Computed values

* BVCSn (P3m1): PET-OMat-S (machine-learned potential) modulus of rigidity (Hill average) 32.08 GPa, Young's modulus (Voigt–Reuss–Hill average) 85.98 GPa, elastic stiffness coefficient c11 303.6 GPa, elastic stiffness coefficient c12 115.3 GPa, elastic stiffness coefficient c13 17.03 GPa, elastic stiffness coefficient c33 87.57 GPa